crystal	space group	functional	average volume per atom [Å3/atom]
Ga3AlO6	Cm	PET-MAD-S 1.6+D3(BJ) (machine-learned potential)	10